Simulation summary

ceria (cerium(IV) oxide) (Fm-3m), Hf atom occupying a Ce lattice site (Hf_{Ce}); DD-RSH-CAM; minimum Hf–O interatomic distance in charge state +3: 2.03 angstrom; Hf displacement from the ideal lattice site, charge state +3: 0.47 angstrom; minimum Hf–O interatomic distance in charge state +2: 2.08 angstrom; Hf displacement from the ideal lattice site, charge state +2: 0.38 angstrom; minimum Hf–O interatomic distance in charge state 0: 2.24 angstrom; Hf displacement from the ideal lattice site, charge state 0: 0.01 angstrom